{"formula": "As2Ga3In3Sb4", "sg": "No. 21", "case": "2 + 2 superlattice", "xc": "r²SCAN", "average distance from In to its 6 nearest neighbors [angstrom]": 3.024}